| formula | space group | system | functional | result |
|---|---|---|---|---|
| Ir5Ta4Zn(110) | P4/mmm | d_slab = 8.1 Å | r2SCAN | average nearest-neighbor distance 2.602 Å; extent of the slab's atomic coordinates along the surface normal 6.773 Å; shortest interatomic distance 2.532 Å |
| Co2Ge2La2N(010) | C2/m | d_slab = 3.9 Å | r2SCAN | average nearest-neighbor distance 2.087 Å; extent of the slab's atomic coordinates along the surface normal 2.221 Å; shortest interatomic distance 1.729 Å |
| ScPtNiGa | P-6m2 | (11-20) surface, 8.3 Å film | r2SCAN | average nearest-neighbor distance 2.519 Å; extent of the slab's atomic coordinates along the surface normal 6.258 Å; shortest interatomic distance 2.413 Å |
| MgSn2Sb2 | Cmc21 | (010) surface, 8.6 Å film | r2SCAN | average nearest-neighbor distance 2.905 Å; extent of the slab's atomic coordinates along the surface normal 6.309 Å; shortest interatomic distance 2.848 Å |
| In4PAs3 | Pmn21 | (010) surface, 17.1 Å film | HSE06 | average nearest-neighbor distance 2.599 Å; extent of the slab's atomic coordinates along the surface normal 15.51 Å; shortest interatomic distance 2.555 Å |
| CoRhTi4(110) | P4/mmm | d_slab = 8.5 Å | r2SCAN | average nearest-neighbor distance 2.523 Å; extent of the slab's atomic coordinates along the surface normal 6.399 Å; shortest interatomic distance 2.455 Å |
| CaMg5P4(11-20) | P-3m1 | d_slab = 8.4 Å | HSE06 | average nearest-neighbor distance 2.567 Å; extent of the slab's atomic coordinates along the surface normal 6.516 Å; shortest interatomic distance 2.501 Å |
| BiNi2S | Pmma | freestanding sheet, thickness of 2 layers | r2SCAN+rVV10 | average nearest-neighbor distance 2.282 Å; distance between the outermost atomic planes 10.15 Å; average interlayer distance d 6.606 Å |